| Compound | Space group | Case | Method | Remark | Result |
|---|---|---|---|---|---|
| tetragonal InRh2Mg | P4/mmm | - | PET-OMat-S (machine-learned potential) | - | elastic stiffness constant C44 83.63 GPa; Hill-averaged Poisson ratio 0.281; polycrystalline P-wave velocity 5.047 km/s; polycrystalline shear wave velocity 2.785 km/s; elastic-constant Debye temperature TD 366.2 K |
| rhombohedral RaNa4P2 | R-3m | - | PET-MAD-S 1.6+D3(BJ) (machine-learned potential) | - | elastic stiffness constant C44 18.08 GPa; Hill-averaged Poisson ratio 0.221; polycrystalline P-wave velocity 4.229 km/s; polycrystalline shear wave velocity 2.531 km/s; elastic-constant Debye temperature TD 282.8 K |
| tetragonal Ga4BaGe3 | P4/mmm | - | PET-OMat-S (machine-learned potential) | - | elastic stiffness constant C44 17.51 GPa; Hill-averaged Poisson ratio 0.354; polycrystalline P-wave velocity 3.322 km/s; polycrystalline shear wave velocity 1.577 km/s; elastic-constant Debye temperature TD 186.3 K |
| cubic Cu2LiSi | Fm-3m | at 20 GPa | PBEsol | - | elastic stiffness constant C44 154.4 GPa; Hill-averaged Poisson ratio 0.310; polycrystalline P-wave velocity 6.976 km/s; polycrystalline shear wave velocity 3.662 km/s; elastic-constant Debye temperature TD 563.5 K |
| LaHfPt2Ge2 | P-3m1 | - | SevenNet-l3i5 (machine-learned potential) | - | elastic stiffness constant C44 26.74 GPa; Hill-averaged Poisson ratio 0.387; polycrystalline P-wave velocity 3.646 km/s; polycrystalline shear wave velocity 1.565 km/s; elastic-constant Debye temperature TD 192.9 K |
| rhombohedral InHf2S | R3m | - | PET-MAD-S 1.6 (machine-learned potential) | - | elastic stiffness constant C44 74.44 GPa; Hill-averaged Poisson ratio 0.327; polycrystalline P-wave velocity 4.188 km/s; polycrystalline shear wave velocity 2.123 km/s; elastic-constant Debye temperature TD 262.1 K |
| tetragonal MgLi2GeTe4 | I-4 | - | PET-MAD-S 1.6 (machine-learned potential) | - | elastic stiffness constant C44 15.48 GPa; Hill-averaged Poisson ratio 0.314; polycrystalline P-wave velocity 3.129 km/s; polycrystalline shear wave velocity 1.631 km/s; elastic-constant Debye temperature TD 172.5 K |
| tetragonal CuLa3 | P4/mmm | - | PET-OMat-S (machine-learned potential) | - | elastic stiffness constant C44 21.49 GPa; Hill-averaged Poisson ratio 0.263; polycrystalline P-wave velocity 2.861 km/s; polycrystalline shear wave velocity 1.622 km/s; elastic-constant Debye temperature TD 172.3 K |
| CoCu7 | Fm-3m | - | PBEsol | not the ground state | elastic stiffness constant C44 98.63 GPa; largest local spin magnetic moment μ_spin 1.017 Bohr magnetons; Hill-averaged Poisson ratio 0.337; polycrystalline P-wave velocity 5.235 km/s; polycrystalline shear wave velocity 2.594 km/s; elastic-constant Debye temperature TD 387.6 K |
| trigonal Al3Ga3N2As4 | P3m1 | - | MACE-MPA-0 (machine-learned potential) | - | elastic stiffness constant C44 29.70 GPa; Hill-averaged Poisson ratio 0.371; empirically estimated Vickers hardness 3.268 GPa; polycrystalline P-wave velocity 4.886 km/s; polycrystalline shear wave velocity 2.213 km/s; elastic-constant Debye temperature TD 276.7 K |
| CdCN2 | I-4m2 | - | PET-OMat-S (machine-learned potential) | - | elastic stiffness constant C44 7.43 GPa; Hill-averaged Poisson ratio 0.427; polycrystalline P-wave velocity 4.326 km/s; polycrystalline shear wave velocity 1.542 km/s; elastic-constant Debye temperature TD 201.4 K |
| rhombohedral Ga2In2PSb3 | R3m | - | MACE-MPA-0 (machine-learned potential) | - | elastic stiffness constant C44 17.97 GPa; Hill-averaged Poisson ratio 0.312; empirically estimated Vickers hardness 3.145 GPa; polycrystalline P-wave velocity 3.820 km/s; polycrystalline shear wave velocity 1.998 km/s; elastic-constant Debye temperature TD 213.1 K |
| hexagonal GaRuY | P-62m | - | PET-OMat-S (machine-learned potential) | - | elastic stiffness constant C44 56.72 GPa; Hill-averaged Poisson ratio 0.334; polycrystalline P-wave velocity 4.694 km/s; polycrystalline shear wave velocity 2.346 km/s; elastic-constant Debye temperature TD 294.8 K |
| AuNi2Si | I4/mcm | - | MACE-MPA-0 (machine-learned potential) | - | elastic stiffness constant C44 47.77 GPa; maximum zone-centre phonon frequency ω_max of the modelled cell 327.7 cm⁻¹; Hill-averaged Poisson ratio 0.346; polycrystalline P-wave velocity 4.385 km/s; polycrystalline shear wave velocity 2.128 km/s; elastic-constant Debye temperature TD 303.3 K |
| tetragonal Al5Ni4Cu | P4/mmm | - | PET-OMat-S (machine-learned potential) | - | elastic stiffness constant C44 111.2 GPa; Hill-averaged Poisson ratio 0.305 |
| rhombohedral CuNiSrSi | R3m | - | PET-OMat-S (machine-learned potential) | - | elastic stiffness constant C44 14.09 GPa; Hill-averaged Poisson ratio 0.310; polycrystalline P-wave velocity 4.622 km/s; polycrystalline shear wave velocity 2.425 km/s; elastic-constant Debye temperature TD 301.8 K |
| trigonal ordered In0.25Al0.75Bi | P3m1 | - | r2SCAN | - | elastic stiffness constant C44 17.99 GPa; Hill-averaged Poisson ratio 0.277; polycrystalline P-wave velocity 3.353 km/s; polycrystalline shear wave velocity 1.861 km/s; elastic-constant Debye temperature TD 190.9 K |
| tetragonal In2Mg6Ca | P4/mmm | - | PET-OMat-S (machine-learned potential) | - | elastic stiffness constant C44 19.01 GPa; Hill-averaged Poisson ratio 0.325 |
| RuCoNiAl3 | P4mm | - | MACE-MPA-0 (machine-learned potential) | - | elastic stiffness constant C44 111.5 GPa; Hill-averaged Poisson ratio 0.263; polycrystalline P-wave velocity 6.850 km/s; polycrystalline shear wave velocity 3.886 km/s; elastic-constant Debye temperature TD 554.8 K |
| Cs2MgSiTe4 | I-42m | - | PET-OMat-S (machine-learned potential) | - | elastic stiffness constant C44 5.21 GPa; Hill-averaged Poisson ratio 0.295; polycrystalline P-wave velocity 2.381 km/s; polycrystalline shear wave velocity 1.284 km/s; elastic-constant Debye temperature TD 124.9 K |
| CsAg2CeCl6 | R3 | - | MACE-MPA-0 (machine-learned potential) | - | elastic stiffness constant C44 2.55 GPa; Hill-averaged Poisson ratio 0.421; polycrystalline P-wave velocity 2.490 km/s; polycrystalline shear wave velocity 0.922 km/s; elastic-constant Debye temperature TD 99.62 K |
| Sn2Ge2SSe3 | R3m | - | PBEsol | doubtful: it relaxed to a cell whose proportions differ from the given one's by over 8% | elastic stiffness constant C44 12.71 GPa; Hill-averaged Poisson ratio 0.340; polycrystalline P-wave velocity 3.503 km/s; polycrystalline shear wave velocity 1.726 km/s; elastic-constant Debye temperature TD 201.9 K |
| CoNi2Al3 | P4/mmm | - | PET-OMAD-S (machine-learned potential) | - | elastic stiffness constant C44 124.7 GPa; Hill-averaged Poisson ratio 0.306; polycrystalline P-wave velocity 6.513 km/s; polycrystalline shear wave velocity 3.443 km/s; elastic-constant Debye temperature TD 506.5 K |
| rhombohedral Sn3NO4F3 | R3 | - | SevenNet-0 (machine-learned potential) | - | elastic stiffness constant C44 4.74 GPa; Hill-averaged Poisson ratio 0.274; polycrystalline P-wave velocity 2.335 km/s; polycrystalline shear wave velocity 1.303 km/s; elastic-constant Debye temperature TD 162.7 K |
| hexagonal Al3Ga2RuSc3 | P-62m | - | PET-OMat-S (machine-learned potential) | - | elastic stiffness constant C44 79.68 GPa; Hill-averaged Poisson ratio 0.252; polycrystalline P-wave velocity 6.000 km/s; polycrystalline shear wave velocity 3.453 km/s; elastic-constant Debye temperature TD 436.9 K |
| trigonal Ag2SrSe2 | P-3m1 | - | SevenNet-0 (machine-learned potential) | - | elastic stiffness constant C44 12.38 GPa; Hill-averaged Poisson ratio 0.357; polycrystalline P-wave velocity 3.286 km/s; polycrystalline shear wave velocity 1.549 km/s; elastic-constant Debye temperature TD 176.8 K |
| tetragonal Hg2AgBS4 | I-4 | - | PET-OMat-S (machine-learned potential) | - | elastic stiffness constant C44 20.37 GPa; Hill-averaged Poisson ratio 0.364; polycrystalline P-wave velocity 3.682 km/s; polycrystalline shear wave velocity 1.703 km/s; elastic-constant Debye temperature TD 205.8 K |
| CaHgO2 | P63/mmc | - | MACE-MPA-0 (machine-learned potential) | - | elastic stiffness constant C44 2.95 GPa; Hill-averaged Poisson ratio 0.388 |
| tetragonal PdNiTi2La | I4mm | - | MACE-MPA-0 (machine-learned potential) | - | elastic stiffness constant C44 20.59 GPa; Hill-averaged Poisson ratio 0.390; polycrystalline P-wave velocity 4.206 km/s; polycrystalline shear wave velocity 1.788 km/s; elastic-constant Debye temperature TD 222.5 K |
| rhombohedral MoWTaAs3 | R3 | - | PET-OMat-S (machine-learned potential) | - | elastic stiffness constant C44 159.6 GPa; Hill-averaged Poisson ratio 0.255; polycrystalline P-wave velocity 5.394 km/s; polycrystalline shear wave velocity 3.092 km/s; elastic-constant Debye temperature TD 399.2 K |
| rhombohedral ordered CGe0.5Si3.5 | R3m | - | PET-OMAD-S (machine-learned potential) | - | elastic stiffness constant C44 52.23 GPa; Hill-averaged Poisson ratio 0.272; empirically estimated Vickers hardness 8.549 GPa; polycrystalline P-wave velocity 7.690 km/s; polycrystalline shear wave velocity 4.302 km/s; elastic-constant Debye temperature TD 566.8 K |
| rhombohedral SnNaSb | R3m | - | PBEsol | - | elastic stiffness constant C44 10.57 GPa; Hill-averaged Poisson ratio 0.280; polycrystalline P-wave velocity 3.001 km/s; polycrystalline shear wave velocity 1.660 km/s; elastic-constant Debye temperature TD 174.6 K |